Simulation summary

## Bi1 Cl6 Cs1 Mn1(11-20) surface [P312, No. 149], 6.8 Å film
HISS results
theoretical band gap: 5.3 eV

## PuRh3 [Pm-3m], (111) surface, 9.1 Å film
HISS results
theoretical band gap: 0.0 eV
experimental value: bulk PuRh3 (AuCu3 type, Pm-3m): band gap = 0 eV (metallic, no gap)

## Ge4 Ni1 Pt3 Ti4 [P-43m, No. 215]
HISS results
theoretical band gap: 1.1 eV

## Ca1 Ni4 Sn2 [I4/mcm, No. 140]
PBEsol results
theoretical band gap: 0.0 eV

## Ca1 Cu2 Ge1 S4(100) surface [I-42m, No. 121], 11.6 Å film
HSE06 results
theoretical band gap: 2.4 eV

## ScHf2Al3 [Imma]
optB88-vdW results
theoretical band gap: 0.0 eV

## GeSiO4 [Cmmm]
GW (G₀W₀@r2SCAN) results
theoretical band gap: 6.1 eV

## Al2 Cr1 [I4_1/amd, No. 141]
optB86b-vdW results
theoretical band gap: 0.0 eV

## Bi4 S1 Se4 Te1 [Cm, No. 8]
HSE06+D3 results
theoretical band gap: 0.8 eV

## Bi2 Ga1 In6, slab cut parallel to the (001) plane, about 8 Å thick (on the ordered crystal's own axes), with Hg for the outermost In
N12-SX results
theoretical band gap: 0.0 eV

## A15 Fe [Pm-3n], (001) surface, 7.2 Å film
PBEsol+DMFT results
theoretical band gap: 0.0 eV
experimental value: bulk Fe (phase not stated): band gap = 0 eV (a metal, no gap)

## Ta2NbAsP2 [Amm2], (010) surface, 19.9 Å film
vdW-DF results
theoretical band gap: 0.0 eV